r2SCAN+U gives 2H-AgCoO2 a first-order pressure coefficient of the electronic gap of 1.1 meV/GPa, a calculated change in band gap per unit volumetric strain of -0.21 eV, a calculated volume deformation potential of the minimum direct band gap of -0.86 eV and a bulk modulus (K) of 185 GPa.